| formula | theory | remark | result |
|---|---|---|---|
| interface between Sb(0001) and HfO<sub>2</sub>(001) (tetragonal zirconia structure) | r2SCAN+rVV10 with HSE06 band edges | - | barrier height Φ<sub>Bn</sub> 1.72 eV |
| MgCN<sub>2</sub>(01-12) contacted by Nb(100) | r2SCAN+rVV10 with HSE06 band edges | this method failed a lab check: a barrier's change between two metals on one substrate | barrier height Φ<sub>Bn</sub> 1.56 eV; barrier height Φ<sub>Bp</sub> 3.46 eV |